O-vacancy defect near the interface between HfO₂ and GaN(0001), 3.0 Å into the amorphous HfO2 from interface 1, the Ga face, (0001), of GaN against HfO2, total charge +1, reaction: H in the O vacancy → the vacancy + H on a nearby anion | HSE06 + transition-state theory with a kT/h prefactor (remark: one path at one site in one model; not checked against measurements) | log10 of the zero-point-corrected forward rate per second (at 125 °C) -24.7 | log10 of the zero-point-corrected forward rate per second (at 400 °C) -9.1
SiO₂ on biaxially strained Si₀.₇₅Ge₀.₂₅(110) (in-plane lattice constant of Si), Si dangling bond (backed by three Si, a centre of the Pb family) near the interface, 0.7 Å into the Si0.75Ge0.25 from interface 2, total charge 0, reaction: Si-H → H in one of that atom's back bonds | HSE06 + transition-state theory with a kT/h prefactor (remark: one path at one site in one model; this method missed its lab check) | log10 of the zero-point-corrected forward rate per second (at 125 °C) -12.0 | log10 of the zero-point-corrected forward rate per second (at 400 °C) -1.6
an As dangling bond (backed by two Ga and one As) near the interface of Al2O3 on As-terminated GaAs(001), 1.2 Å into the GaAs from interface 1, the upper As-terminated (001) face of GaAs against Al2O3, total charge 0, reaction: As-H → bare As + H on a nearby anion | HSE06 + transition-state theory with a kT/h prefactor (remark: one path at one site in one model; not checked against measurements) | log10 of the zero-point-corrected forward rate per second (at 125 °C) -6.3 | log10 of the zero-point-corrected forward rate per second (at 400 °C) 1.8 | log10 of the zero-point-corrected reverse rate per second (at 125 °C) 0.9 | log10 of the zero-point-corrected reverse rate per second (at 400 °C) 6.0
pristine Al-O bond near the interface of amorphous Al₂O₃ on one-layer MoS₂, 2.1 Å into the amorphous Al2O3 from interface 1, total charge 0, reaction: among the atoms of Al-O + HF, a step that breaks Al-O, Al-O, Al-O and O-H and forms Al-O, Al-O and O-H | HISS + transition-state theory with a kT/h prefactor (remark: one path at one site in one model; a more direct path may be much lower; may include a change elsewhere in the stack; not checked against measurements) | log10 of the zero-point-corrected forward rate per second (at 125 °C) 7.0 | log10 of the zero-point-corrected forward rate per second (at 400 °C) 9.7 | log10 of the zero-point-corrected reverse rate per second (at 125 °C) 2.3 | log10 of the zero-point-corrected reverse rate per second (at 400 °C) 6.9
an O vacancy near the interface of orthorhombic Hf0.5Zr0.5O2(100) on amorphous SiO2, 5.0 Å into the amorphous SiO2 from interface 1, total charge 0, reaction: Si-Si + HF → Si-F + H-Si | r2SCAN+rVV10 + transition-state theory with a kT/h prefactor (remark: one path at one site in one model; may include a change elsewhere in the stack; not checked against measurements) | log10 of the zero-point-corrected forward rate per second (at 125 °C) -1.0 | log10 of the zero-point-corrected forward rate per second (at 400 °C) 4.9 | log10 of the zero-point-corrected reverse rate per second (at 125 °C) -24.7 | log10 of the zero-point-corrected reverse rate per second (at 400 °C) -9.1
vacant O site near the boundary between non-crystalline Al₂O₃ and non-crystalline SiO₂, 5.2 Å into the amorphous Al2O3 from interface 1, total charge +2, reaction: H in the O vacancy + H on a nearby anion → the vacancy + H2 | HISS + transition-state theory with a kT/h prefactor (remark: one path at one site in one model; an end point may not be fully relaxed; may include a change elsewhere in the stack; not checked against measurements) | log10 of the zero-point-corrected forward rate per second (at 125 °C) 6.4 | log10 of the zero-point-corrected forward rate per second (at 400 °C) 9.3
C dangling bond (backed by three C) near the SiO₂/diamond(111) interface, 0.7 Å into the diamond from interface 1, total charge 0, reaction: C• + H2O → C-OH + H | HISS + transition-state theory with a kT/h prefactor (remark: one path at one site in one model; not checked against measurements) | log10 of the zero-point-corrected forward rate per second (at 125 °C) -28.0 | log10 of the zero-point-corrected forward rate per second (at 400 °C) -11.0 | log10 of the zero-point-corrected reverse rate per second (at 125 °C) -0.4 | log10 of the zero-point-corrected reverse rate per second (at 400 °C) 5.3
oxygen vacancy near the interface between a HfO₂/SiO₂ stack and Si₀.₇₅Ge₀.₂₅(001) strained to the silicon lattice, 0.7 Å into the amorphous SiO2 from interface 1, the upper (001) face of Si0.75Ge0.25 against SiO2, total charge 0, reaction: Si-Si + H2O → Si-OH + H-Si | HSE06 + transition-state theory with a kT/h prefactor (remark: one path at one site in one model; not checked against measurements) | log10 of the zero-point-corrected forward rate per second (at 125 °C) 5.5 | log10 of the zero-point-corrected forward rate per second (at 400 °C) 8.8 | log10 of the zero-point-corrected reverse rate per second (at 125 °C) -14.0 | log10 of the zero-point-corrected reverse rate per second (at 400 °C) -2.7
Si-centred dangling bond with C₃ back-bonds near the nitrogen-incorporated SiO₂/4H-SiC polar-face interfaces, 0.7 Å into the 4H-SiC from interface 1, the Si face, (0001), of 4H-SiC against nitrided SiO2, total charge 0, reaction: Si-H + HF → Si-F + H2 | HSE06 + transition-state theory with a kT/h prefactor (remark: one path at one site in one model; not checked against measurements) | log10 of the zero-point-corrected forward rate per second (at 125 °C) -7.7 | log10 of the zero-point-corrected forward rate per second (at 400 °C) 0.9
dangling-bond center on nitrogen bonded to two silicon atoms in the interfacial region of SiO₂ on Si₃N₄, 2.8 Å into the amorphous Si3N4 from interface 2, total charge 0, reaction: N-H → bare N + H on a nearby anion | r2SCAN + transition-state theory with a kT/h prefactor (remark: one path at one site in one model; not checked against measurements) | log10 of the zero-point-corrected forward rate per second (at 125 °C) -4.4 | log10 of the zero-point-corrected forward rate per second (at 400 °C) 2.9
As dangling bond backed by one As atom, one Ga atom and one In atom near the Al₂O₃ interface with the As-terminated (001) face of In₀.₅Ga₀.₅As, 1.4 Å into the In0.5Ga0.5As from interface 2, the lower As-terminated (001) face of In0.5Ga0.5As against Al2O3, total charge 0, reaction: among the atoms of As-H + HCl, a step that breaks As-H, As-H and Ga-As and forms As-As and H-H | HSE06 + transition-state theory with a kT/h prefactor (remark: one path at one site in one model; a more direct path may be much lower; not checked against measurements) | log10 of the zero-point-corrected forward rate per second (at 125 °C) -10.1 | log10 of the zero-point-corrected forward rate per second (at 400 °C) -0.4 | log10 of the zero-point-corrected reverse rate per second (at 125 °C) 2.8 | log10 of the zero-point-corrected reverse rate per second (at 400 °C) 7.2
SiO2 on Si(001), Si dangling bond (backed by three Si, a centre of the Pb family) near the interface, 0.9 Å into the Si from interface 1, total charge 0, reaction: Si-Cl + H2O → Si-OH + HCl | RPBE + transition-state theory with a kT/h prefactor (remark: one path at one site in one model; not checked against measurements) | log10 of the zero-point-corrected forward rate per second (at 125 °C) -5.9 | log10 of the zero-point-corrected forward rate per second (at 400 °C) 2.0
a Si dangling bond (backed by two Si and one O) near the interface of Al2O3 on Si(001), 0.6 Å into the Si from interface 2, the lower (001) face of Si against Al2O3, total charge 0, reaction: Si-H + H2O → Si-OH + H2 | RPBE + transition-state theory with a kT/h prefactor (remark: one path at one site in one model; not checked against measurements) | log10 of the zero-point-corrected forward rate per second (at 125 °C) -0.1 | log10 of the zero-point-corrected forward rate per second (at 400 °C) 5.5 | log10 of the zero-point-corrected reverse rate per second (at 125 °C) -4.6 | log10 of the zero-point-corrected reverse rate per second (at 400 °C) 2.8
near-interface Ge dangling bond with three Ge back-bonds at SiO₂/Ge(001), 1.1 Å into the Ge from interface 2, total charge 0, reaction: Ge• + HF → Ge-F + H | LC-ωPBE + transition-state theory with a kT/h prefactor (remark: one path at one site in one model; a route with other bond changes is lower; not checked against measurements) | log10 of the zero-point-corrected forward rate per second (at 125 °C) -13.2 | log10 of the zero-point-corrected forward rate per second (at 400 °C) -2.3 | log10 of the zero-point-corrected reverse rate per second (at 125 °C) 2.8 | log10 of the zero-point-corrected reverse rate per second (at 400 °C) 7.2
an O vacancy near the interface of GeO2 on Ge(001), 5.1 Å into the amorphous GeO2 from interface 2, total charge 0, reaction: Ge-Ge + HF → Ge-F + H-Ge | r2SCAN+rVV10 + transition-state theory with a kT/h prefactor (remark: one path at one site in one model; may include a change elsewhere in the stack; not checked against measurements) | log10 of the zero-point-corrected forward rate per second (at 125 °C) -1.9 | log10 of the zero-point-corrected forward rate per second (at 400 °C) 4.4 | log10 of the zero-point-corrected reverse rate per second (at 125 °C) -12.6 | log10 of the zero-point-corrected reverse rate per second (at 400 °C) -2.0
N vacancy near the Si₃N₄/polar-Al₀.₂₅Ga₀.₇₅N interfaces, 3.4 Å into the amorphous Si3N4 from interface 1, the metal face, (0001), of Al0.25Ga0.75N against Si3N4, total charge +1, reaction: the N vacancy + H2 → 2 H on its cations | HISS + transition-state theory with a kT/h prefactor (remark: one path at one site in one model; not checked against measurements) | log10 of the zero-point-corrected forward rate per second (at 125 °C) 2.7 | log10 of the zero-point-corrected forward rate per second (at 400 °C) 7.1 | log10 of the zero-point-corrected reverse rate per second (at 125 °C) -10.0 | log10 of the zero-point-corrected reverse rate per second (at 400 °C) -0.4